DFT results

trigonal Mg2Al2S5 (space group P-3m1, #164), antisite S on the Al sublattice by r2SCAN+rVV10 with HSE06 band edges → N_unpaired (q = +1) 0.00, N_unpaired (q = 0) 1, N_unpaired (q = -1) 0.00, N_unpaired (q = -2) 1, N_unpaired (q = -3) 0.00
monoclinic ordered ZnTe0.5Se0.5 (space group Cm, #8), antisite Te on the Zn sublattice, Wyckoff site 2a, x = 0.24, y = 0, z = 0.75 by r2SCAN+rVV10 with HSE06 band edges → N_unpaired (q = +2) 0.00, N_unpaired (q = +1) 1, N_unpaired (q = 0) 0.00, N_unpaired (q = -1) 1, N_unpaired (q = -2) 0.00
Ba2Zr7O16 (space group R-3), Cl on O's site, site 18f at 0.01 0.27 0.96 by r2SCAN with HSE06 band edges (remark: further charges may be stable) → N_unpaired (q = +1) 0.00, N_unpaired (q = 0) 1
Ag3BO3 (space group R-3c), N on O's site by r2SCAN with HSE06 band edges → N_unpaired (q = +1) 0.00, N_unpaired (q = 0) 1, N_unpaired (q = -1) 0.00
GeIrSe (space group P21), Se vacancy, site 2a at 0.15 0.75 0.62 by r2SCAN with HSE06 band edges (remark: further charges may be stable) → N_unpaired (q = 0) 0.00, N_unpaired (q = -1) 1, N_unpaired (q = -2) 0.00
scheelite-type KTcO4, W-for-Tc substitution by r2SCAN with HSE06 band edges (remark: further charges may be stable) → N_unpaired (q = +1) 0.00, N_unpaired (q = 0) 1, N_unpaired (q = -1) 0.00
Sr6ZrO8 (space group Fm-3m), O vacancy, site 24e at 0.21 0 0 by r2SCAN with HSE06 band edges (remark: further charges may be stable) → N_unpaired (q = +2) 0.00, N_unpaired (q = +1) 1, N_unpaired (q = 0) 0.00
Zr2ON2 (space group P1), Zr vacancy, site 1a at 0.79 0.32 0.04 by r2SCAN with HSE06 band edges (remark: further charges may be stable) → N_unpaired (q = +4) 0.00, N_unpaired (q = +3) 1, N_unpaired (q = +2) 0.00, N_unpaired (q = -4) 0.00
LiCaYBr6 (space group P-31c), Y on Ca's site by r2SCAN+rVV10 with HSE06 band edges (remark: further charges may be stable) → N_unpaired (q = +1) 0.00, N_unpaired (q = 0) 1
TlAlSiO4 (space group Pnma), interstitial O by r2SCAN with HSE06 band edges → N_unpaired (q = +2) 0.00, N_unpaired (q = +1) 1, N_unpaired (q = 0) 0.00, N_unpaired (q = -1) 1, N_unpaired (q = -2) 0.00
Li3SbO4 (space group P2/c), interstitial O by r2SCAN with HSE06 band edges (remark: further charges may be stable) → N_unpaired (q = +1) 1, N_unpaired (q = 0) 0.00, N_unpaired (q = -2) 0.00
CuHg2AlSe4 (space group I-4), Cu on Al's site by r2SCAN+rVV10 with HSE06 band edges (remark: further charges may be stable) → N_unpaired (q = 0) 2, N_unpaired (q = -1) 1
orthorhombic Hf3O3N2 (space group Cmcm, #63), Nb-for-Hf substitution, Wyckoff position 8f (0, 0.14, 0.56) by r2SCAN with HSE06 band edges (remark: further charges may be stable) → N_unpaired (q = +1) 0.00, N_unpaired (q = 0) 1, N_unpaired (q = -1) 2, N_unpaired (q = -3) 0.00
monoclinic BaSi(PO4)2 (space group C2/m, #12), C-for-O substitution, on the 8j site with fractional coordinates 0.02, 0.25, 0.33 by r2SCAN with HSE06 band edges (remark: further charges may be stable) → N_unpaired (q = +4) 0.00, N_unpaired (q = +2) 0.00, N_unpaired (q = 0) 2, N_unpaired (q = -1) 1, N_unpaired (q = -2) 0.00
cubic Ni2Sc2O7 (space group Fd-3m, #227), Mg-for-Sc substitution by r2SCAN with HSE06 band edges → N_unpaired (q = 0) 1, N_unpaired (q = -1) 0.00
trigonal ordered In0.25Ga0.75N (space group P3m1, #156), Ni-for-Ga substitution, 1b position, fractional coordinates 1/3, 2/3, 0.26 by r2SCAN with HSE06 band edges (remark: further charges may be stable) → N_unpaired (q = 0) 3, N_unpaired (q = -1) 2